Computed values

crystal & space group & system & method & remark & result \\
\hline
Mg6In2N & Fm-3m & - & DFT (r2SCAN) & - & cell volume per atom 19.2 Å³/atom \\
Ga2AsBi & I-42d & - & PET-OMAD-S (machine-learned potential) & - & formation energy from the elements -0.10 eV/atom \\
B$_2$NP & Pmn2$_1$ & external pressure of 6 GPa & DFT (PBEsol) & - & cell volume per atom 8.3 Å³/atom \\
ScAu2Ga & Fm-3m & - & hybrid DFT (HSE06) & - & theoretical band-gap energy 0.00 eV \\
SrNbNO$_2$ & I4cm & -0.5% uniaxial strain parallel to [110] & SevenNet-l3i5+D3(BJ) (machine-learned potential) & - & lowest optical-branch frequency at the BZ center (negative for an imaginary mode) 106.7 cm⁻¹ \\
Ga3AlSb4 & P3m1 & - & DFT (r2SCAN) & - & cell volume per atom 29.0 Å³/atom \\
Rh & R-3m & - & PET-OMat-S (machine-learned potential) & without LO-TO splitting & ω$_{max}$(Γ) 210 cm⁻¹ \\
Au$_2$Ni$_2$AsP & P4mm & - & DFT (LDA) & - & DOS within ~0.2 eV of E$_F$ 0.586 states/eV per atom \\
Ga$_4$CN$_2$O & I$\bar{4}$2m & - & hybrid DFT (HSE06) & - & theoretical band-gap energy 2.72 eV \\
Ti2NbSn & Ama2 & on the lattice of Ti2VSn & DFT (r2SCAN) & doubtful & electron-phonon resistivity at 300 K 125.8 uOhm cm \\
B1 BeTe & - & - & r²SCAN+D3(BJ) & - & cell volume per atom 18.8 Å³/atom \\
Ca2Si3O8 & C2/m & - & DFT (PBEsol) & - & electron effective mass m* 0.48 m₀ \\